* CoTi3Zn2 (space group P4/mmm, no. 123): DFT-r2SCAN real part ε_1 of the complex permittivity for 633 nm light 6.1, imaginary part of the dielectric function at 633 nm 20
* In3Mg4Ni2 (space group C2/m, no. 12): DFT-r2SCAN real part ε_1 of the complex permittivity for 633 nm light -4.2, imaginary part of the dielectric function at 633 nm 21
* Pt2AuIn2 (space group P4/mbm): DFT-r2SCAN real part ε_1 of the complex permittivity for 633 nm light -6.8, imaginary part of the dielectric function at 633 nm 14
* As2HfSr (space group R3m, no. 160): r2SCAN+rVV10 real part ε_1 of the complex permittivity for 633 nm light 1.4, imaginary part of the dielectric function at 633 nm 13
* BaAu6Ga (space group R-3m): DFT-r2SCAN real part ε_1 of the complex permittivity for 633 nm light -6.1, imaginary part of the dielectric function at 633 nm 20
* Cu4Ni2Zr3 (space group P-62m, no. 189): DFT-r2SCAN real part ε_1 of the complex permittivity for 633 nm light 2.9, imaginary part of the dielectric function at 633 nm 19
* Au5Li4 (space group I4/mmm, no. 139): DFT-r2SCAN real part ε_1 of the complex permittivity for 633 nm light -14, imaginary part of the dielectric function at 633 nm 14
* Bi2HgSn2 (space group P4/mbm, no. 127): r2SCAN+rVV10 real part ε_1 of the complex permittivity for 633 nm light -21, imaginary part of the dielectric function at 633 nm 41
* BCo (space group I41/amd, no. 141): DFT-r2SCAN real part ε_1 of the complex permittivity for 633 nm light 1.5, imaginary part of the dielectric function at 633 nm 33
* AgAu12Pd3 (space group P4/mmm, no. 123): DFT-r2SCAN real part ε_1 of the complex permittivity for 633 nm light -7.0, imaginary part of the dielectric function at 633 nm 12
* Au2P2Sn (space group Cmcm, no. 63): DFT-r2SCAN real part ε_1 of the complex permittivity for 633 nm light 0.58, imaginary part of the dielectric function at 633 nm 14
* Ag3Al5Sr2 (space group Ibam, no. 72): DFT-r2SCAN real part ε_1 of the complex permittivity for 633 nm light -8.5, imaginary part of the dielectric function at 633 nm 14
* As2Y3 (space group P-3m1, no. 164): r2SCAN+rVV10 real part ε_1 of the complex permittivity for 633 nm light 1.3, imaginary part of the dielectric function at 633 nm 8.1
* AgAuIn2O4 (space group P-6m2, no. 187): DFT-r2SCAN real part ε_1 of the complex permittivity for 633 nm light 6.3, imaginary part of the dielectric function at 633 nm 0.08
* CaGe2In2 (space group P-3m1, no. 164): DFT-r2SCAN real part ε_1 of the complex permittivity for 633 nm light 20, imaginary part of the dielectric function at 633 nm 24
* AuInY2 (space group Amm2, no. 38): DFT-r2SCAN real part ε_1 of the complex permittivity for 633 nm light -6.0, imaginary part of the dielectric function at 633 nm 15
* Ir2Sc3Y (space group Pmc21, no. 26): DFT-r2SCAN real part ε_1 of the complex permittivity for 633 nm light 2.9, imaginary part of the dielectric function at 633 nm 16
* Cu2TaZn (space group P4mm, no. 99): DFT-r2SCAN real part ε_1 of the complex permittivity for 633 nm light -5.9, imaginary part of the dielectric function at 633 nm 10
* C2NO3Sc6 (space group C2/m, no. 12): DFT-r2SCAN real part ε_1 of the complex permittivity for 633 nm light 6.2, imaginary part of the dielectric function at 633 nm 2.0
* CGe2NV4 (space group P-3m1, no. 164): DFT-r2SCAN real part ε_1 of the complex permittivity for 633 nm light -2.7, imaginary part of the dielectric function at 633 nm 19
* Au8Ga2Si (space group C2/m): DFT-r2SCAN real part ε_1 of the complex permittivity for 633 nm light -20, imaginary part of the dielectric function at 633 nm 24
* Au7CaGa2Sn2 (space group Cmmm, no. 65): DFT-r2SCAN real part ε_1 of the complex permittivity for 633 nm light -19, imaginary part of the dielectric function at 633 nm 25
* MoRu5Sc4 (space group P4/mmm, no. 123): DFT-r2SCAN real part ε_1 of the complex permittivity for 633 nm light 0.91, imaginary part of the dielectric function at 633 nm 22
* As6Ca3Hf2Y (space group C2/m, no. 12): DFT-r2SCAN real part ε_1 of the complex permittivity for 633 nm light 6.1, imaginary part of the dielectric function at 633 nm 12
* ordered Pd7Ga0.5Al0.5 (space group P4/mmm, no. 123): DFT-r2SCAN real part ε_1 of the complex permittivity for 633 nm light -14, imaginary part of the dielectric function at 633 nm 20
* Zn28In (space group I-43m): DFT-r2SCAN real part ε_1 of the complex permittivity for 633 nm light -41, imaginary part of the dielectric function at 633 nm 24
* Y2Pt4CuAs3 (space group P-4m2): DFT-r2SCAN real part ε_1 of the complex permittivity for 633 nm light 2.8, imaginary part of the dielectric function at 633 nm 16
* Pd3Ti2Zn (space group P4mm, no. 99): DFT-r2SCAN real part ε_1 of the complex permittivity for 633 nm light 7.0, imaginary part of the dielectric function at 633 nm 18
* La3MgN (space group Pmmm, no. 47): r2SCAN+rVV10 real part ε_1 of the complex permittivity for 633 nm light -7.1, imaginary part of the dielectric function at 633 nm 13
* GaLa2Mg (space group Cmcm, no. 63): DFT-r2SCAN real part ε_1 of the complex permittivity for 633 nm light -3.8, imaginary part of the dielectric function at 633 nm 26
* GePtYb (space group Pnma, no. 62): DFT-r2SCAN real part ε_1 of the complex permittivity for 633 nm light 0.07, imaginary part of the dielectric function at 633 nm 12
* hexagonal Sb2Te: r2SCAN+rVV10 real part ε_1 of the complex permittivity for 633 nm light -12, imaginary part of the dielectric function at 633 nm 54